DFT results

DFT-HSE06 run on monoclinic zirconia, Sc–Cl defect pair (Sc_Zr–Cl_O), charge +1, spin 1/2, on the O site with 3 Zr at a mean 2.09 Å, about C1 symmetry, nucleus: Cl with 3 O at 2.40 to 2.73 Å, 1 Sc at 2.41 Å and 3 Zr at 2.54 to 3.09 Å, part of the defect, 2.4 Å from the atom with the most spin (remark: this charge is never the stable one; the isotropic part lacks core polarization; in a test radical the isotropic part was over 25% off the all-electron value) finished: ³⁵Cl isotropic hyperfine coupling constant = 66.1 MHz, ³⁵Cl dipolar hyperfine constant T (A∥ = a_iso + 2T) = 22.8 MHz